Task: estimate the r2SCAN on r2SCAN+rVV10 geometries result for a surface Al atom (bonded to 8 Al, and to Ru of the adsorbate; 0.1 Å below the adsorbate-free surface's top heavy atom; one of 2 alike) beside the adsorbed product of the step RuCp2 → Ru(C5H5)* + C5H5* on pristine Al(111) (coverage = 0.91/nm2) (remark: the product may have lower forms).
Answer: Bader charge of Al (ground state) 0.74 e and Bader charge of Al (with the core hole, counting its charge) -1.32 e